- TaAl2 [P63/mmc]: r²SCAN density ρ 8.38 g/cm3, cohesive energy Ec 5.31 eV atom⁻¹, total DOS at the Fermi energy 0.636 per eV per atom
- cubic BiNaPt₄ [F-43m]: r²SCAN density ρ 15.28 g/cm3, ΔE vs. competing phases 50 meV per atom, cohesive energy Ec 4.61 eV atom⁻¹, total DOS at the Fermi energy 0.67 per eV per atom
- rhombohedral Ba₂MnO₆Sb [R-3m]: r2SCAN+U density ρ 6.25 g/cm3, ΔE vs. competing phases 12 meV per atom
- K2CrCl4 [P4/mmm]: r2SCAN+U+rVV10 density ρ 2.24 g/cm3, ΔE vs. competing phases 21 meV per atom
- cubic AlNbV₂ [Fm-3m]: r²SCAN density ρ 5.94 g/cm3, cohesive energy Ec 5.18 eV atom⁻¹
- tetragonal B₂BaC₂ [P4/mbm]: r²SCAN density ρ 4.57 g/cm3, cohesive energy Ec 6.23 eV atom⁻¹, total DOS at the Fermi energy 0.043 per eV per atom
- triclinic Ba₂LaO₆Ru [P1]: r²SCAN density ρ 6.40 g/cm3, ΔE vs. competing phases 77 meV per atom, cohesive energy Ec 5.71 eV atom⁻¹
- 2H-NiO₃Sr: r2SCAN+U density ρ 5.44 g/cm3, ΔE vs. competing phases 17 meV per atom
- Hf2Rh2Sn [P4/mbm], no spin: r²SCAN density ρ 12.34 g/cm3, cohesive energy Ec 6.18 eV atom⁻¹, total DOS at the Fermi energy 0.261 per eV per atom
- rhombohedral FRb [R3m]: r2SCAN+rVV10 density ρ 3.98 g/cm3, ΔE vs. competing phases 10 meV per atom, cohesive energy Ec 3.77 eV atom⁻¹; vs lab value: FRb (Fm-3m): cohesive energy = 710 kJ/mol (atomization energy of the solid, per formula unit); FRb (NaCl structure, Fm-3m): density = 3.8665 g/cm³
- La2Al3I12Cl3 [R32]: r²SCAN density ρ 2.47 g/cm3, cohesive energy Ec 3.24 eV atom⁻¹
- monoclinic NbO₇Tb₂Tm [Cm]: PBE density ρ 7.73 g/cm3
- cubic AgBiCs₂I₆: PBE density ρ 4.86 g/cm3, ΔE vs. competing phases 30 meV per atom, cohesive energy Ec 2.31 eV atom⁻¹
- monoclinic ordered Cs₀.₅K₀.₅SnI₃ [Cm]: r2SCAN+rVV10 density ρ 4.32 g/cm3, cohesive energy Ec 2.71 eV atom⁻¹
- hexagonal BeNi₃P₂Ti₃ [P-62m]: r²SCAN density ρ 6.01 g/cm3, cohesive energy Ec 5.23 eV atom⁻¹, total DOS at the Fermi energy 0.325 per eV per atom
- CaLaNS [Pnma]: r2SCAN+rVV10 density ρ 4.51 g/cm3, ΔE vs. competing phases 68 meV per atom, cohesive energy Ec 5.55 eV atom⁻¹